When InTe (Fm-3m) is calculated with vdW-DF3-opt2, the heat of formation is -0.30 eV per atom. Measurements on InTe (I4/mcm) find a formation enthalpy of -17.2 kcal/mol (298 K). When PdSe (P4₂/mbc, #135) is calculated with vdW-DF3-opt2, the a is 11.691 angstrom and the lattice parameter c is 7.053 angstrom. Measurements on it find a = 11.565, c = 6.998 Å.